Simulation summary

With r²SCAN, we obtain for UPt₂Si₂ [C2/m, No. 12] a Pt-site Vzz of -9.06 ×10²¹ V/m², a platinum electric field gradient (EFG) asymmetry parameter of 0.56 and a silicon electric field gradient (EFG) asymmetry parameter of 0.50.